crystal	space group	experiment	theory	result
rhombohedral MnS2 (manganese disulfide)	R-3m, #166	MnS2 (Pa-3): density = 3.46 g/cm³	rev-vdW-DF2	lattice constant a 3.301 Å; lattice constant c 33.04 Å; density 3.803 g/cm³; mean distance to the nearest neighbour 2.321 Å
tetragonal CaP2S4	I4/m, #87	-	DFT-r2SCAN	formation energy -0.3 eV per atom